* Cs3Ir6Ge5Si [#44]: r²SCAN G 28 GPa, Young's modulus (Y) 70 GPa
* TlZr2AsSe2 [#160]: r2SCAN+rVV10 G 31 GPa, Young's modulus (Y) 80 GPa